Compound, Space group, System, Theory, Strain along the (001) plane normal [%]
CrPd₃, I4/mmm, under biaxial strain of -0.8% in the (001) plane, GGA-PBEsol, 0.954
CdSiN₂, I4̄2d, under biaxial strain of -1.2% in the (001) plane, HSE, 1.625